{"compound": "gas-phase ion-pair formation e⁻ + Nb(NtBu)Cl3 → NbCl3⁻ + NtBu⁺ (rearranged) + e⁻", "method": "ωB97M-V//ωB97X-D3(BJ)", "remark": "not checked against measurements; the double hybrid and the other functionals disagree", "minimum energy thermochemically required for the reaction at 0 K [eV]": 9.29}
{"compound": "capture of a free electron by vapor-phase MoCl2(CO)3 with dissociation to MoCl2(CO)2⁻ + CO", "method": "ωB97M-V//ωB97X-D3(BJ)", "remark": "not checked against measurements; a ground state's spin is unsure", "minimum energy thermochemically required for the reaction at 0 K [eV]": -1.97}
{"compound": "ion-pair production in the gas phase (e + PtO(OH)2 → Pt(OH)2⁺ + O⁻ + e)", "method": "PBE0-D3(BJ)//ωB97X-D3(BJ)", "remark": "not checked against measurements; a ground state's spin is unsure", "minimum energy thermochemically required for the reaction at 0 K [eV]": 11.18}
{"compound": "gas-phase dissociative ionization e⁻ + GaMe2(CH2Ph) → GaMe2 + CH2Ph⁺ + 2 e⁻", "method": "PBE0-D3(BJ)//ωB97X-D3(BJ)", "remark": "not checked against measurements", "minimum energy thermochemically required for the reaction at 0 K [eV]": 9.90}
{"compound": "dipolar dissociation (DD) of an isolated SiH3(NC4H8) molecule by electron impact to give SiH3⁻ and isomerized NC4H8⁺", "system": "ligand: pyrrolidino", "method": "B2GP-PLYP-D3(BJ)//ωB97X-D3(BJ)", "remark": "not checked against measurements", "minimum energy thermochemically required for the reaction at 0 K [eV]": 7.71}
{"compound": "ion-pair production in the gas phase (e + RuCl3Br → RuCl3⁺ + Br⁻ + e)", "method": "r²SCAN-D4//ωB97X-D3(BJ)", "remark": "not checked against measurements; a ground state's spin is unsure", "minimum energy thermochemically required for the reaction at 0 K [eV]": 8.08}
{"compound": "gas-phase dissociative ionization e⁻ + In(OiPr)2 → In(OiPr)⁺ + OiPr + 2 e⁻", "method": "PBE0-D3(BJ)//ωB97X-D3(BJ)", "remark": "not checked against measurements", "minimum energy thermochemically required for the reaction at 0 K [eV]": 9.27}
{"compound": "ion-pair process e⁻ + MnI(CO)3 → [MnI(CO)2]⁻ + [CO]⁺ + e⁻ (gas phase)", "method": "r²SCAN-D4//ωB97X-D3(BJ)", "remark": "not checked against measurements; the double hybrid and the other functionals disagree; a ground state's spin is unsure", "minimum energy thermochemically required for the reaction at 0 K [eV]": 13.29}